{"compound": "O at the Σ3 (111)[1-10] symmetric tilt grain boundary in bcc Ta", "system": "one solute atom per 0.76 nm²", "method": "r2SCAN", "remark": "not checked against measurements; the host has moments that may be an artifact", "free-surface segregation energy from an interstitial site in bulk Ta (negative if bound) (solute at its most stable site on either fracture surface) [eV]": -1.15}